DFT results

crystal  symmetry  method  remark  BiSbAs<sub>2</sub>–BiSbP<sub>2</sub> mixing energy (Pm endmembers as reference) [meV/atom]
Bi<sub>2</sub>Sb<sub>2</sub>As<sub>3</sub>P  Cm, #8  DFT (r2SCAN)  -  5.050
Bi<sub>2</sub>Sb<sub>2</sub>AsP<sub>3</sub>  Cm, #8  MS-PBEl  doubtful: it includes the strain energy of another functional's geometry  -1.092